ScInN2 (C2/m) (+4.5% biaxial strain in the (001) plane, other dimensions held) was studied in r²SCAN, where its harmonic mean of the directional hole effective masses equals 0.579 m₀, its strain energy per atom equals 59.07 meV/atom and its average in-plane stress (tensile positive) equals 15.91 GPa. Within r²SCAN, BaPbSr2Hf4O12 (I4/mmm) (-0.5% biaxial strain in the (001) plane) (remark: doubtful) is found to have a harmonic mean of the directional hole effective masses of 1.598 m₀. Hf3TiS8 (P2/m) was studied in HSE, where its calculated energy gap equals 1.10 eV. WC-type NbN (P-6m2) was studied in SCAN (remark: doubtful: it includes the strain energy of another functional's geometry), where its formation energy equals -1.36 eV per atom. Experimentally, NbN (hexagonal) has a formation enthalpy of -56.8 kcal/mol.